Formula  Space group  System  Method  Density of states within about 0.2 eV of the Fermi energy [states/eV per atom]
Pd-Au-Bi compound Pd2AuBi4  R-3m  (10-11) facet, thickness t = 3.9 Å  GGA-PBEsol  0.166